{"formula": "Rh3Cu", "sg": "P4/mmm, #123", "case": "using the Ag3Cu cell parameters", "xc": "HSE06", "density of states within about 0.2 eV of the Fermi level [states/eV per atom]": 0.722}
{"formula": "WTi2VC4", "sg": "Pmm2, #25", "xc": "PBEsol", "density of states within about 0.2 eV of the Fermi level [states/eV per atom]": 0.928}
{"formula": "La6InSn3", "sg": "Pmm2, #25", "xc": "PBEsol", "remark": "doubtful", "density of states within about 0.2 eV of the Fermi level [states/eV per atom]": 1.100}
{"formula": "Ti3Ru5", "sg": "P-6m2, #187", "xc": "HSE06", "density of states within about 0.2 eV of the Fermi level [states/eV per atom]": 0.942}